Calculated properties

BeHCl [Cmc21], orbitals: Be Cl H / r2SCAN+rVV10 / Be s-projected share of the lowest unoccupied states of the isolated monolayer 1 % / Be p contribution to the monolayer conduction band minimum 73 % / Cl s-projected share of the lowest unoccupied states of the isolated monolayer 11 % / Cl p contribution to the monolayer conduction band minimum 4 % / H s-projected share of the lowest unoccupied states of the isolated monolayer 1 %